Compound & Symmetry & Functional & Result \\
\hline
Li3CrCl6 (lithium chromium chloride) & R-3 & r²SCAN+U & Cr 3d electron count per atom (filled states) 4.4; DOS-weighted average of E − E_VBM over occupied Cr 3d states -1.86 eV; Cl 3p electron count per atom (filled states) 5.6; DOS-weighted average of E − E_VBM over occupied Cl 3p states -1.61 eV \\
CrGeTe6 & C2/m & r²SCAN+rVV10 & Cr 3d electron count per atom (filled states) 4.9; mean energy of the filled chromium 3d states measured from the Fermi level -2.11 eV; Ge 4s electron count per atom (filled states) 1.7; mean energy of the filled germanium 4s states measured from the Fermi level -7.88 eV; Ge 4p electron count per atom (filled states) 2.4; Te 5s electron count per atom (filled states) 1.9 \\
CsRbAs2P & Fmmm & r²SCAN+rVV10 & As 4p electron count per atom (filled states) 3.7; DOS-weighted average of E − E_VBM over occupied As 4p states -2.99 eV; P 3p electron count per atom (filled states) 3.8; DOS-weighted average of E − E_VBM over occupied P 3p states -3.09 eV \\
K2TiF6 (dipotassium hexafluorotitanate) & P6_3mc & r2SCAN meta-GGA & K 3p electron count per atom (filled states) 6.0; DOS-weighted average of E − E_VBM over occupied K 3p states -9.07 eV; Ti 3d electron count per atom (filled states) 1.8; DOS-weighted average of E − E_VBM over occupied Ti 3d states -2.38 eV; F 2p electron count per atom (filled states) 5.6; DOS-weighted average of E − E_VBM over occupied F 2p states -1.20 eV \\
Er3Pd20P6 & Fm-3m & r2SCAN meta-GGA & Er 5d electron count per atom (filled states) 1.9; mean energy of the filled erbium 5d states measured from the Fermi level -3.30 eV; Pd 4d electron count per atom (filled states) 9.2; mean energy of the filled palladium 4d states measured from the Fermi level -3.54 eV; P 3p electron count per atom (filled states) 3.5; mean energy of the filled phosphorus 3p states measured from the Fermi level -5.59 eV \\
BaPdGa & Pbcm & r2SCAN meta-GGA & Ba 5p electron count per atom (filled states) 5.9; mean energy of the filled barium 5p states measured from the Fermi level -14.15 eV; Pd 4d electron count per atom (filled states) 9.4; mean energy of the filled palladium 4d states measured from the Fermi level -3.27 eV; Ga 4s electron count per atom (filled states) 1.4; mean energy of the filled gallium 4s states measured from the Fermi level -6.27 eV \\
FeCo2AuN & P4/mmm & r2SCAN meta-GGA & N 2p electron count per atom (filled states) 4.4; mean energy of the filled nitrogen 2p states measured from the Fermi level -6.62 eV \\
CsRuSe2 (cesium ruthenium selenide) & C2/c & r²SCAN+rVV10 & Cs 5p electron count per atom (filled states) 6.0; DOS-weighted average of E − E_VBM over occupied Cs 5p states -8.94 eV; Ru 4d electron count per atom (filled states) 7.0; DOS-weighted average of E − E_VBM over occupied Ru 4d states -3.03 eV; Se 4p electron count per atom (filled states) 4.5; DOS-weighted average of E − E_VBM over occupied Se 4p states -3.34 eV \\
Rb2KAuO2 & Pnnm & r²SCAN+rVV10 & Rb 4p electron count per atom (filled states) 5.9; DOS-weighted average of E − E_VBM over occupied Rb 4p states -11.09 eV; K 3p electron count per atom (filled states) 5.9; DOS-weighted average of E − E_VBM over occupied K 3p states -13.75 eV; Au 5d electron count per atom (filled states) 9.4; DOS-weighted average of E − E_VBM over occupied Au 5d states -3.27 eV \\
ZnInGaO4 (IGZO) & Cmcm & r2SCAN meta-GGA & Zn 3d electron count per atom (filled states) 9.9; DOS-weighted average of E − E_VBM over occupied Zn 3d states -4.63 eV; In 5s electron count per atom (filled states) 0.5; DOS-weighted average of E − E_VBM over occupied In 5s states -5.24 eV; In 5p electron count per atom (filled states) 0.7; DOS-weighted average of E − E_VBM over occupied In 5p states -3.62 eV \\
BiCoO3 (bismuth cobaltate) & Pnma & r²SCAN+U & O 2p electron count per atom (filled states) 5.1; DOS-weighted average of E − E_VBM over occupied O 2p states -3.13 eV \\
Ca2Pd2P & Immm & r2SCAN meta-GGA & Pd 4d electron count per atom (filled states) 9.5; mean energy of the filled palladium 4d states measured from the Fermi level -3.31 eV; P 3p electron count per atom (filled states) 4.3; mean energy of the filled phosphorus 3p states measured from the Fermi level -3.45 eV \\